{"compound": "CoIn3", "space_group": "P42/mnm", "system": "r2SCAN structure", "method": "r2SCAN with spin–orbit coupling + Boltzmann transport with a constant mean free path", "remark": "the same calculation in r2SCAN missed its lab check; the mean Hall coefficient's sign depends on the scattering that is assumed", "ordinary RH (B ∥ a, B → 0, 295 K) [×10⁻¹⁰ m³/C]": 6.54, "ordinary weak-field Hall coefficient at 295 K with the field along the c axis (negative for electron-like carriers) [×10⁻¹⁰ m³/C]": -10.8, "directionally averaged low-field Hall coefficient R0 at T = 295 K [×10⁻¹⁰ m³/C]": 0.772}